{"formula": "Ac2Mg6Si3", "sg": "P-62m, hexagonal", "xc": "r²SCAN", "mean atoms-in-molecules (AIM) basin volume for Ac [Å³]": 28.6, "mean atoms-in-molecules (AIM) basin volume for Mg [Å³]": 9.3, "mean atoms-in-molecules (AIM) basin volume for Si [Å³]": 43.4}
{"formula": "Ni3ZnB", "sg": "Pmma, orthorhombic", "xc": "r²SCAN", "mean atoms-in-molecules (AIM) basin volume for Ni [Å³]": 10.5, "mean atoms-in-molecules (AIM) basin volume for Zn [Å³]": 10.7, "mean atoms-in-molecules (AIM) basin volume for B [Å³]": 7.2}
{"formula": "K2GeTeS2", "sg": "C2/m, monoclinic", "xc": "r2SCAN+rVV10", "mean atoms-in-molecules (AIM) basin volume for K [Å³]": 22.6, "mean atoms-in-molecules (AIM) basin volume for Ge [Å³]": 15.3, "mean atoms-in-molecules (AIM) basin volume for Te [Å³]": 50.5, "mean atoms-in-molecules (AIM) basin volume for S [Å³]": 36.3}
{"formula": "K6MgBr8", "sg": "Fm-3m, cubic", "xc": "r2SCAN+rVV10", "mean atoms-in-molecules (AIM) basin volume for K [Å³]": 21.8, "mean atoms-in-molecules (AIM) basin volume for Mg [Å³]": 6.2, "mean atoms-in-molecules (AIM) basin volume for Br [Å³]": 43.7}
{"formula": "Ti4MoMn5", "sg": "P4/mmm, tetragonal", "xc": "r²SCAN", "mean atoms-in-molecules (AIM) basin volume for Ti [Å³]": 10.1, "mean atoms-in-molecules (AIM) basin volume for Mo [Å³]": 15.0, "mean atoms-in-molecules (AIM) basin volume for Mn [Å³]": 15.6}
{"formula": "CeCrP2N6", "sg": "C2/c", "xc": "r²SCAN", "mean atoms-in-molecules (AIM) basin volume for Ce [Å³]": 15.5, "mean atoms-in-molecules (AIM) basin volume for Cr [Å³]": 7.4, "mean atoms-in-molecules (AIM) basin volume for P [Å³]": 3.4, "mean atoms-in-molecules (AIM) basin volume for N [Å³]": 12.7}
{"formula": "SrYBO4", "sg": "P21/m", "xc": "r²SCAN", "mean atoms-in-molecules (AIM) basin volume for Sr [Å³]": 16.5, "mean atoms-in-molecules (AIM) basin volume for Y [Å³]": 11.8, "mean atoms-in-molecules (AIM) basin volume for B [Å³]": 1.2, "mean atoms-in-molecules (AIM) basin volume for O [Å³]": 13.7}
{"formula": "Cs3In2H4", "sg": "C2/c, monoclinic", "xc": "r2SCAN+rVV10", "mean atoms-in-molecules (AIM) basin volume for Cs [Å³]": 42.6, "mean atoms-in-molecules (AIM) basin volume for In [Å³]": 42.8, "mean atoms-in-molecules (AIM) basin volume for H [Å³]": 14.1}
{"formula": "Fe2Rh7Pt2", "sg": "P-1", "xc": "r²SCAN", "mean atoms-in-molecules (AIM) basin volume for Fe [Å³]": 9.9, "mean atoms-in-molecules (AIM) basin volume for Rh [Å³]": 14.2, "mean atoms-in-molecules (AIM) basin volume for Pt [Å³]": 16.4}
{"formula": "Sr2AuSi", "sg": "P2_1/m, monoclinic", "xc": "r²SCAN", "mean atoms-in-molecules (AIM) basin volume for Sr [Å³]": 21.9, "mean atoms-in-molecules (AIM) basin volume for Au [Å³]": 37.7, "mean atoms-in-molecules (AIM) basin volume for Si [Å³]": 35.3}
{"formula": "PdCuAl", "sg": "Cmcm, orthorhombic", "xc": "r²SCAN", "mean atoms-in-molecules (AIM) basin volume for Pd [Å³]": 20.1, "mean atoms-in-molecules (AIM) basin volume for Cu [Å³]": 13.3, "mean atoms-in-molecules (AIM) basin volume for Al [Å³]": 6.5}
{"formula": "ordered InSb0.75P0.25", "sg": "Pmm2, orthorhombic", "xc": "r2SCAN+rVV10", "mean atoms-in-molecules (AIM) basin volume for In [Å³]": 25.9, "mean atoms-in-molecules (AIM) basin volume for Sb [Å³]": 40.6, "mean atoms-in-molecules (AIM) basin volume for P [Å³]": 31.6}
{"formula": "Rb2PtF8", "sg": "C2/m, monoclinic", "xc": "r²SCAN", "mean atoms-in-molecules (AIM) basin volume for Rb [Å³]": 26.2, "mean atoms-in-molecules (AIM) basin volume for Pt [Å³]": 11.3, "mean atoms-in-molecules (AIM) basin volume for F [Å³]": 16.7}
{"formula": "Ca3Cu4Si4", "sg": "Immm, orthorhombic", "xc": "r²SCAN", "mean atoms-in-molecules (AIM) basin volume for Ca [Å³]": 12.7, "mean atoms-in-molecules (AIM) basin volume for Cu [Å³]": 15.7, "mean atoms-in-molecules (AIM) basin volume for Si [Å³]": 22.1}
{"formula": "Hf3RuCu2", "sg": "P4/mmm", "xc": "r²SCAN", "mean atoms-in-molecules (AIM) basin volume for Hf [Å³]": 14.5, "mean atoms-in-molecules (AIM) basin volume for Ru [Å³]": 21.5, "mean atoms-in-molecules (AIM) basin volume for Cu [Å³]": 17.9}
{"formula": "LaAgIn2", "sg": "I4/mmm, tetragonal", "xc": "r²SCAN", "mean atoms-in-molecules (AIM) basin volume for La [Å³]": 23.0, "mean atoms-in-molecules (AIM) basin volume for Ag [Å³]": 23.1, "mean atoms-in-molecules (AIM) basin volume for In [Å³]": 28.0}
{"formula": "C30H40Br2O2S2", "sg": "P-1, triclinic", "xc": "r2SCAN+rVV10", "mean atoms-in-molecules (AIM) basin volume for C [Å³]": 9.2, "mean atoms-in-molecules (AIM) basin volume for H [Å³]": 6.8, "mean atoms-in-molecules (AIM) basin volume for O [Å³]": 13.8, "mean atoms-in-molecules (AIM) basin volume for S [Å³]": 23.8, "mean atoms-in-molecules (AIM) basin volume for Br [Å³]": 36.8}
{"formula": "CsRb2CaBr5", "sg": "Immm", "xc": "r2SCAN+rVV10", "mean atoms-in-molecules (AIM) basin volume for Cs [Å³]": 42.5, "mean atoms-in-molecules (AIM) basin volume for Rb [Å³]": 29.3, "mean atoms-in-molecules (AIM) basin volume for Ca [Å³]": 13.1, "mean atoms-in-molecules (AIM) basin volume for Br [Å³]": 43.9}
{"formula": "WNi6Al", "sg": "P4/mmm, tetragonal", "xc": "r²SCAN", "mean atoms-in-molecules (AIM) basin volume for W [Å³]": 13.2, "mean atoms-in-molecules (AIM) basin volume for Ni [Å³]": 12.0, "mean atoms-in-molecules (AIM) basin volume for Al [Å³]": 5.5}
{"formula": "Cu2OF2", "sg": "Fddd, orthorhombic", "xc": "r2SCAN+U", "mean atoms-in-molecules (AIM) basin volume for Cu [Å³]": 11.8, "mean atoms-in-molecules (AIM) basin volume for O [Å³]": 12.7, "mean atoms-in-molecules (AIM) basin volume for F [Å³]": 16.3}
{"formula": "Ra3CdSi2O8", "sg": "P-3m1, trigonal", "xc": "r²SCAN", "mean atoms-in-molecules (AIM) basin volume for Ra [Å³]": 26.4, "mean atoms-in-molecules (AIM) basin volume for Cd [Å³]": 13.7, "mean atoms-in-molecules (AIM) basin volume for Si [Å³]": 2.8, "mean atoms-in-molecules (AIM) basin volume for O [Å³]": 15.5}
{"formula": "Y2Ni4RhSi3", "sg": "P-4m2, tetragonal", "xc": "r²SCAN", "mean atoms-in-molecules (AIM) basin volume for Y [Å³]": 14.2, "mean atoms-in-molecules (AIM) basin volume for Ni [Å³]": 14.4, "mean atoms-in-molecules (AIM) basin volume for Rh [Å³]": 18.0, "mean atoms-in-molecules (AIM) basin volume for Si [Å³]": 15.2}
{"formula": "BaMg2PtAg", "sg": "I4mm, tetragonal", "xc": "r²SCAN", "mean atoms-in-molecules (AIM) basin volume for Ba [Å³]": 27.4, "mean atoms-in-molecules (AIM) basin volume for Mg [Å³]": 8.4, "mean atoms-in-molecules (AIM) basin volume for Pt [Å³]": 41.4, "mean atoms-in-molecules (AIM) basin volume for Ag [Å³]": 37.1}
{"formula": "Co2Ga", "sg": "Pnma, orthorhombic", "xc": "r²SCAN", "mean atoms-in-molecules (AIM) basin volume for Co [Å³]": 11.7, "mean atoms-in-molecules (AIM) basin volume for Ga [Å³]": 12.3}